The etch step (*N)2(*NH)SiF + HF(g) + H2O(g) → (*N)2SiF2···*NH2 + H2O(g) (HF adding across the Si-N back bond (to *NH), with H2O as the proton's relay; biaxially strained by +4%) on NH2/NH-terminated β-Si3N4(0001) (6.0 NH2/nm², 6.0 NH/nm²) (lateral cell size: 1.62 nm²) was studied in r2SCAN+rVV10, where its zero-point energy correction to the co-adsorption energy of the two reactant molecules equals 0.16 eV.